Calculated properties

MoCo5PtAl (space group Amm2) by DFT-PBEsol → volume 11.7 Å³ per atom